Crystal & Space group & System & Functional & Remark & Result & expt. \\
\hline
Ga₃Ir₃Fe₃Ti₂Hf & Imm2 & - & DFT-HSE06 & - & calculated energy gap 1.2 eV & - \\
InGaZnO4 & R3m & Ca substituting for Ga, 1 in 7 & DFT-PBEsol & doubtful: the moment doesn't fit the electron count, so bands are partly filled on this k-mesh & calculated largest spacing between adjacent energy levels near the Fermi level 1.407 eV; calculated E_LUMO − E_HOMO 0.000 eV & undoped InGaZnO4 (R-3m): band gap = 3.5 eV (single crystal) \\
MgPt5Al2 & I4/mmm & - & MACE-MPA-0 (machine-learned potential) & - & atomic volume 15 Å³ per atom & - \\
Ga₅Rh₆Sc & C2/m & point defect Sc_Rh⁰ (next to 7 Ga, 6 Rh and 1 Sc), 36-atom cell, chemical potentials of the pure elements & SevenNet-0 (machine-learned potential) & - & ΔEf 0.0 eV & - \\
(101̄0) CdSr₂O₃ surface & P3̄m1 & film 9.2 angstroms in thickness & r²SCAN+rVV10 & - & ionisation energy 4.1 eV & - \\
(101̄0) Cu₄Pd₇Ti surface & P3̄m1 & film 7.4 angstroms in thickness & DFT-r2SCAN & - & surface formation energy 1.6 J m⁻² & - \\
(100) MgRb₂Cl₂Br₂ surface & I4/mmm & film 7.5 angstroms in thickness & PET-MAD-S 1.6 (machine-learned potential) & - & surface formation energy 0.3 J m⁻² & - \\
(112̄0) ordered Ba₀.₅Ca₀.₅As surface & P6̄m2 & film 11.8 angstroms in thickness & DFT-PBEsol & - & surface formation energy 0.8 J m⁻² & - \\